Simulation summary

Within rev-vdW-DF2 on r2SCAN+rVV10 geometries, the reaction Si-H + HF → Si-F + H2 of one molecule with one Si-H bond in silicon-rich amorphous SiN:H containing 13 at.% hydrogen (modeled as Si52N56H16) (at one 1.49 Å bond picked for a low transition state, with the attacked Si bonded to 1 H, 2 N and 1 Si, and the leaving H to 1 Si) (remark: the same calculation in r2SCAN+rVV10 missed its lab check on reaction energies; the glass is a bond-switching model) is found to have a reaction energy (from the free gas and the empty glass, with the by-product removed to the gas, negative if favourable) of -1.40 eV.

Within HSE, a substitutional Cl impurity at the S site (Cl_{S}) in hexagonal cadmium sulfide (remark: this method missed its lab check) is found to have a highest stable charge of 1 e and a lowest stable charge of 0.00 e.